DFT results

compound & symmetry & system & theory & cutoff frequency for 50% of the phonon heat transport in 100 nm grains [1/cm] & cutoff frequency for 90% of the phonon heat transport in 100 nm grains [1/cm] \\
\hline
KY3F10 & Fm-3m & at 300 K & r2SCAN & 58 & 204 \\